Simulation summary

An In atom (bonded to 7 O; to 6 O without the defect; 3.82 Å from the defect) at an O vacancy holding two H (charge 0; as two H on metals; the missing O was bonded to 2 In and 2 Ga; nearest metals Ga at 1.8 Å, In at 2.3 Å, Ga at 2.5 Å, In at 2.6 Å and Ga at 3.5 Å) in amorphous In-Ga oxide (In:Ga = 3:1) was studied in DFT (r2SCAN) (remark: not checked against measurements; a learned potential made the glass; with the core hole its sign may differ), where its initial-state In 1s core-level binding energy shift relative to the In average in the defect-free film equals 0.12 eV and its initial-state contribution to the In 1s binding energy shift, referenced to the same atom with no defect present equals 0.06 eV.
Within DFT (r2SCAN), an In atom (neighbours O at 2.08, 2.08, 2.09 and 2.15 Å; nearest metal Zn at 3.27 Å; 1.75 Å from the defect) at an O vacancy (charge +2; the missing O was bonded to 4 In; nearest metals In at 1.7 Å, In at 2.5 Å, In at 2.7 Å, In at 2.7 Å and Zn at 3.5 Å) in a-InZnO (In:Zn = 1:1) (remark: not checked against measurements; a learned potential made the glass; the structure isn't a minimum in HSE06; without the cell's charged background, about 0.2 eV higher per unit of positive charge; with the core hole its sign may differ) is found to have an initial-state In 1s core-level binding energy shift relative to the In average in the defect-free film of 0.55 eV and an initial-state contribution to the In 1s binding energy shift, referenced to the same atom with no defect present of 0.56 eV.
An In atom (with a share of the trapped electrons; neighbours O at 2.16, 2.21 and 2.48 Å; nearest metal In at 2.97 Å; 3.63 Å from the defect) at an O vacancy holding one H (charge -1; as H on metal; the missing O was bonded to 1 In, 2 Ga and 1 Zn; nearest metals Ga at 1.8 Å, Ga at 2.2 Å, In at 2.5 Å, Ga at 3.0 Å and Zn at 3.2 Å) in amorphous In-Ga-Zn oxide (In:Ga:Zn = 3:2:1) was studied in DFT (r2SCAN) (remark: not checked against measurements; a learned potential made the glass; it may ionize in a larger cell; metals trap two of the electrons, and in HSE06 such forms are almost never as stable as charge +1; includes a lasting rearrangement of the glass; without the cell's charged background, about 0.2 eV higher per unit of positive charge; with the core hole its sign may differ), where its initial-state In 1s core-level binding energy shift relative to the In average in the defect-free film equals 0.52 eV and its initial-state contribution to the In 1s binding energy shift, referenced to the same atom with no defect present equals -0.31 eV.
An In atom (bonded to 6 O; 3.07 Å from the defect) at interstitial H (charge +1; as a hydroxyl; nearest metals Zn at 2.5 Å, In at 2.6 Å, In at 2.7 Å, In at 2.9 Å and In at 3.1 Å) in amorphous In-Zn oxide (In:Zn = 5:1) was studied in DFT (r2SCAN) (remark: not checked against measurements; a learned potential made the glass; without the cell's charged background, about 0.2 eV higher per unit of positive charge; with the core hole its sign may differ), where its initial-state In 1s core-level binding energy shift relative to the In average in the defect-free film equals -0.35 eV and its initial-state contribution to the In 1s binding energy shift, referenced to the same atom with no defect present equals -0.10 eV.
Within DFT (r2SCAN), an In atom (bonded to 5 O; 3.14 Å from the defect) at interstitial H (charge -1; as a hydroxyl; nearest metals Zn at 2.4 Å, Zn at 2.5 Å, In at 2.9 Å, Zn at 3.0 Å and In at 3.1 Å) in a-InZnO (In:Zn = 1:2) (remark: not checked against measurements; a learned potential made the glass; it may ionize in a larger cell; metals trap two of the electrons, and in HSE06 such forms are almost never as stable as charge +1; includes a lasting rearrangement of the glass; without the cell's charged background, about 0.2 eV higher per unit of positive charge; with the core hole its sign may differ) is found to have an initial-state In 1s core-level binding energy shift relative to the In average in the defect-free film of 0.12 eV and an initial-state contribution to the In 1s binding energy shift, referenced to the same atom with no defect present of -0.11 eV.
Within DFT (r2SCAN), an In atom (with a share of the trapped electrons; neighbours O at 2.13, 2.18, 2.19, 2.28 and 2.36 Å; nearest metal In at 2.92 Å; 2.16 Å from the defect) at an O vacancy (charge 0; the missing O was bonded to 4 In; nearest metals In at 1.9 Å, In at 2.2 Å, In at 2.3 Å, In at 2.7 Å and In at 3.9 Å) in a-In–Ga–Zn–O with cation ratio In:Ga:Zn = 4:1:1 (remark: not checked against measurements; a learned potential made the glass; with the core hole its sign may differ) is found to have an initial-state In 1s core-level binding energy shift relative to the In average in the defect-free film of 0.36 eV and an initial-state contribution to the In 1s binding energy shift, referenced to the same atom with no defect present of 0.28 eV.
Within DFT (r2SCAN), an In atom (bonded to 6 O; 2.71 Å from the defect) at interstitial H (charge +1; as a hydroxyl; nearest metals Ga at 2.4 Å, In at 2.6 Å, In at 2.7 Å, In at 2.9 Å and Ga at 3.1 Å) in a-InGaO (In:Ga = 1:2) (remark: not checked against measurements; a learned potential made the glass; without the cell's charged background, about 0.2 eV higher per unit of positive charge; with the core hole its sign may differ) is found to have an initial-state In 1s core-level binding energy shift relative to the In average in the defect-free film of 0.21 eV and an initial-state contribution to the In 1s binding energy shift, referenced to the same atom with no defect present of -0.06 eV.